{"formula": "(11-20) SrNiH6 surface", "sg": "R-3m", "case": "slab thickness = 9.3 Å", "xc": "HSE06", "electron affinity χ [eV]": 3.16}
{"formula": "(101) HgGa2Po4 surface", "sg": "I-42m", "case": "slab thickness = 5.5 Å", "xc": "HISS+SOC", "electron affinity χ [eV]": 3.64}
{"formula": "InClBr2", "sg": "C2", "case": "nanosheet, 2 monolayers", "xc": "HSEsol", "electron affinity χ [eV]": 4.12}
{"formula": "(001) Na2AgCl3 surface", "sg": "I4/mmm", "case": "slab thickness = 8.3 Å", "xc": "AM05", "electron affinity χ [eV]": 2.27}